When F/Cu(110) with 8.4 F atoms nm⁻² adsorbed on the originally clean surface (0.72 nm² cell) is calculated with r²SCAN+rVV10 (remark: this method missed its lab check on level shifts), the electronic work function is 7.11 eV and the work function change relative to the unmodified surface is 2.56 eV.

When a pseudomorphic Mo overlayer on Ir(111) (1 monolayer) is calculated with r²SCAN+rVV10, the work function, φ is 5.42 eV, the shortest distance between the first layer and substrate Ir atoms is 2.65 Å, the Bader charge per atom in the first layer is 0.34 e, the unsigned Hirshfeld spin moment per atom in the outermost layer is 0.00 Bohr magnetons and the ε_d − E_F (top layer) is -0.18 eV.

When NH2* on Rh(211) (1.07 nm² cell) is calculated with rev-vdW-DF2 (remark: the surface itself rearranges), the Φ(θ = 15.0 nm⁻²) is 3.30 eV and the mean Bader charge per adsorbate at 15.0 per nm² is -0.30 e.

We ran PBEsol on rescaled r²SCAN geometries on a freestanding (100) thin film (t = 0.55 nm) of iridium monosilicide (space group Pnma) (6 atomic layers, both faces Si-terminated and cut 1.00 Å above the next Ir layer) (remark: this method missed its lab check on elements' work functions) and found that its electron work function is 5.20 eV.

When O/Al(111) with 21.8 O atoms nm⁻² adsorbed on the originally clean surface (0.83 nm² cell) is calculated with r²SCAN+rVV10 (remark: a rebuilt layer, which a real surface needn't reach; this method missed its lab check on level shifts), the electronic work function is 4.56 eV and the work function change relative to the unmodified surface is 0.38 eV.

When individual Pd atom on free-standing graphene with a pore-6 defect (six atoms of one ring removed) and 6 N substitutionals on the rim sites (where it lands, in a periodic sheet of 66 atoms) is calculated with r²SCAN+rVV10, the vacuum level on the atom's side minus Fermi level is 4.07 eV.

When a freestanding (112) thin film (t = 0.45 nm) of niobium arsenide (space group I41md) (4 atomic layers, unlike faces with the top one Nb-terminated) is calculated with PBEsol on rescaled r²SCAN geometries (remark: this method missed its lab check on elements' work functions; counted from a Fermi level inside its gap), the electron work function W, mean of the top and bottom sides is 4.62 eV.

When a freestanding (100) thin film (t = 0.64 nm) of titanium nitride (space group Fm-3m) (3 atomic layers) is calculated with r²SCAN (remark: this method missed its lab check on elements' work functions), the electron work function is 2.79 eV.

We ran rev-vdW-DF2 on an adlayer of dmbd on Ru(0001) (1.02 nm² cell, dmbd: 2,3-dimethylbutadiene) (remark: a forced packing, past saturation) and found that its Φ(θ = 3.9 nm⁻²) is 3.21 eV and its mean Bader charge per adsorbate at 3.9 per nm² is -0.51 e.

We ran rev-vdW-DF2 on N adatom overlayer on Ni(111) (0.85 nm² cell) (remark: at best metastable in rev-vdW-DF2; lies above a mixture of thinner and denser layers in rev-vdW-DF2; may be far too high, as forms that rebuild the surface were set aside) and found that its Φ(θ = 13.0 nm⁻²) is 6.60 eV and its mean Bader charge per adsorbate at 13.0 per nm² is -0.75 e.

When a pseudomorphic Fe overlayer on Ag(100) (2 monolayers) is calculated with r²SCAN+rVV10, the work function, φ is 3.78 eV, the shortest distance between the first layer and substrate Ag atoms is 2.76 Å, the Bader charge per atom in the first layer is 0.13 e, the unsigned Hirshfeld spin moment per atom in the outermost layer is 3.14 Bohr magnetons and the ε_d − E_F (top layer) is -1.32 eV.

We ran r²SCAN+rVV10 on pseudomorphic Al on bare WC(0001), ending in W (2 monolayers) and found that its work function, φ is 4.35 eV, its shortest distance between the first layer and substrate W atoms is 2.79 Å, its Bader charge per atom in the first layer is 0.58 e and its unsigned Hirshfeld spin moment per atom in the outermost layer is 0.00 Bohr magnetons.

We ran RPBE on rescaled r²SCAN geometries on a free-standing 0.67 nm thick (110) film of W (space group Im-3m) (3 atomic layers, with 7 O atoms/nm² adsorbed in an ordered layer on the top face) (remark: this method missed its lab check on elements' work functions) and found that its electron work function W, mean of the top and bottom sides is 4.89 eV.

When a pseudomorphic Fe film on TiN(111), with the next N layer fully replaced by O (2 monolayers) is calculated with r²SCAN+rVV10 (remark: an idealized termination), the work function, φ is 3.77 eV, the shortest distance between the first layer and substrate O atoms is 1.94 Å, the Bader charge per atom in the first layer is 0.34 e, the unsigned Hirshfeld spin moment per atom in the outermost layer is 3.11 Bohr magnetons and the ε_d − E_F (top layer) is -1.11 eV.

When a pseudomorphic W overlayer on Ir(100) (2 monolayers) is calculated with r²SCAN+rVV10, the work function, φ is 4.90 eV, the shortest distance between the first layer and substrate Ir atoms is 2.68 Å, the Bader charge per atom in the first layer is 0.61 e, the unsigned Hirshfeld spin moment per atom in the outermost layer is 0.00 Bohr magnetons and the ε_d − E_F (top layer) is -0.04 eV.

We ran r²SCAN+rVV10 on a pseudomorphic Ir overlayer on Mg(0001) (3 monolayers) and found that its work function, φ is 5.05 eV, its shortest distance between the first layer and substrate Mg atoms is 2.70 Å, its unsigned Hirshfeld spin moment per atom in the outermost layer is 1.16 Bohr magnetons and its ε_d − E_F (top layer) is -1.77 eV.